First-principles data

1. vitreous La₂Si₂O₇, reaction La-O + CH3OH → La-OCH3 + H-O of one molecule with one La-O bond, at a typical 2.74 Å La–O bond (attacked La with CN = 7 to O, leaving O bound to 4 La, angles 94°, 105° and 133° to the bond), final state: r2SCAN+rVV10 (remark: a learned potential made the glass; other bonds change too) attacked-La Bader charge 2.21 e, QTAIM charge of the leaving O atom -1.35 e, Bader charge of the oxygen from the molecule -1.26 e, net atomic charge of the transferred H from Bader analysis 0.63 e
2. vitreous La₂O₃, reaction La-O + NH3 → La-NH2 + H-O of one molecule with one La-O bond, at one 2.34 Å bond picked as typical, with the attacked La bonded to 7 O, and the leaving O to 4 La at angles of 96°, 102° and 102° to the bond, with the molecule beside it, before it reacts: r2SCAN+rVV10 (remark: a learned potential made the glass; other bonds change too) attacked-La Bader charge 2.06 e, QTAIM charge of the leaving O atom -1.38 e, Bader charge of the nitrogen from the molecule -1.42 e, net atomic charge of the transferred H from Bader analysis 0.45 e
3. vitreous LaAlO₃, reaction La-O + H2 → La-H + H-O of one molecule with one La-O bond, at one 2.22 Å bond picked for a low product, with the attacked La bonded to 6 O, and the leaving O to 3 La at angles of 118° and 127° to the bond, before the molecule comes: r2SCAN+rVV10 (remark: a learned potential made the glass) attacked-La Bader charge 2.17 e, QTAIM charge of the leaving O atom -1.34 e